DFT results

With r²SCAN+rVV10 on rev-vdW-DF2 geometries, we obtain for an ordered monolayer of the thiol C2H6S (R-SH → RS* + H*, R = ethyl, H* on a surface anion) on clean α-Al$_{2}$O$_{3}$(0001) surface (2-molecule cell, 3.41 molecules/nm²) (remark: not checked against measurements) a reaction energy per molecule (from the uncoated surface and the gas, negative if favourable) of -1.66 eV.
With BEEF-vdW on rev-vdW-DF2 geometries, we obtain for an ordered monolayer of the carboxylic acid C11H5F17O2 (R-COOH → RCOO* + ½ H2, R = 1H,1H,2H,2H-perfluorodecyl) on bare W(110) substrate (1-molecule cell, 2.36 molecules/nm²) (remark: not checked against measurements) a reaction energy per molecule (from the uncoated surface and the gas, negative if favourable) of -2.67 eV and a work function of the uncoated surface of 5.05 eV.
Calculations on an ordered monolayer of the phosphonic acid C6H7O3P (R-PO(OH)2 → RPO3* + H2, R = phenyl) on clean TiN(100) surface (2-molecule cell, 3.2 molecules/nm²) with BEEF-vdW on rev-vdW-DF2 geometries (remark: not checked against measurements) yield a reaction energy per molecule (from the uncoated surface and the gas, negative if favourable) of -3.06 eV and a work function of the uncoated surface of 3.14 eV.
With BEEF-vdW on rev-vdW-DF2 geometries, we obtain for an ordered monolayer of the thiol C12H23F3S (R-SH → RS* + ½ H2, R = 12,12,12-trifluorododecyl) on bare Cu(100) substrate (2-molecule cell, 4.51 molecules/nm²) (remark: not checked against measurements; without the metal adatoms that real thiolates bind) a reaction energy per molecule (from the uncoated surface and the gas, negative if favourable) of -1.94 eV.
Calculations on an ordered monolayer of the phosphonic acid C12H27O3P (R-PO(OH)2 → RPO3H* + H*, R = dodecyl, H* on a surface anion) on pristine (001) facet of monoclinic-phase HfO$_{2}$ (1-molecule cell, 3.79 molecules/nm²) with rev-vdW-DF2 (remark: not checked against measurements; includes a rearrangement of the surface) yield a reaction energy per molecule (from the uncoated surface and the gas, negative if favourable) of -4.34 eV and a reaction energy per area (from the uncoated surface and the gas, negative if favourable) of -16.4 eV/nm².
With r²SCAN+rVV10 on rev-vdW-DF2 geometries, we obtain for an ordered monolayer of the thiol C12H26S (R-SH → RS* + H*, R = dodecyl, H* on a surface anion) on bare anatase TiO2(101) (5.17 molecules per nm², 2 per cell) (remark: not checked against measurements; protons moved, so the layer isn't quite the equation's product) a reaction energy per molecule (from the uncoated surface and the gas, negative if favourable) of -1.80 eV.
Calculations on an ordered monolayer of the thiol C12H23F3S (R-SH → RS* + ½ H2, R = 12,12,12-trifluorododecyl) on bare Mo(110) substrate (1-molecule cell, 4.77 molecules/nm²) with optB88-vdW on rev-vdW-DF2 geometries (remark: not checked against measurements) yield a reaction energy per molecule (from the uncoated surface and the gas, negative if favourable) of -3.75 eV.
With r²SCAN+rVV10 on rev-vdW-DF2 geometries, we obtain for an ordered monolayer of the carboxylic acid C13H26O2 (R-COOH → RCOO* + H*, R = dodecyl, H* on a surface anion) on clean Cu$_{2}$O(111) surface (1-molecule cell, 3.23 molecules/nm²) (remark: not checked against measurements; a non-stoichiometric surface may be more stable; protons moved, so the layer isn't quite the equation's product; includes a rearrangement of the surface) a reaction energy per molecule (from the uncoated surface and the gas, negative if favourable) of -2.47 eV.
Calculations on an ordered monolayer of the alcohol C4H10O (R-OH → RO* + ½ H2, R = butyl) on bare Ru(0001) substrate (1-molecule cell, 3.97 molecules/nm²) with r²SCAN+rVV10 on rev-vdW-DF2 geometries (remark: not checked against measurements) yield a reaction energy per molecule (from the uncoated surface and the gas, negative if favourable) of -1.13 eV and a work function of the uncoated surface of 5.17 eV.
With BEEF-vdW on rev-vdW-DF2 geometries, we obtain for an ordered monolayer of the aminosilane C14H16F17NSi (O-H* + R-SiMe2(NMe2) → O-SiMe2R* + HNMe2, R = 1H,1H,2H,2H-perfluorodecyl) on (0001) face of α-quartz (SiO$_{2}$) carrying 9.7 geminal silanol groups per square nanometre (2-molecule cell, 1.95 molecules/nm²) (remark: not checked against measurements) a reaction energy per molecule (from the uncoated surface and the gas, negative if favourable) of -1.30 eV.